First-principles data

According to SevenNet-l3i5 (machine-learned potential), a calcium-for-magnesium substitution in Ba$_{2}$SrMg (No. 123) (1 in 8) has a substitution energy of 0.22 eV.